## methylated a-SiO2 slab modeling SiOCH, bearing 2.8 Si-CH3 groups and 1.4 OH groups per nm², RuO4 adsorbed on a full inhibitor layer of butyl(dimethylamino)dimethylsilane (bound by SiMe2(nBu)(NMe2) + H* → SiC6H15* + C2H7N; 0.7 per nm²), in-plane cell area 1.45 nm², pressure of the gas 10 Pa
transition-state theory on r²SCAN+rVV10 results
remark: not checked against measurements; one patch of a glass that a learned potential made; the slab may have a lower form; with estimated vibrations
base-10 logarithm of the equilibrium fractional coverage of the intact adsorbate at 250 °C, without reactions: -7.3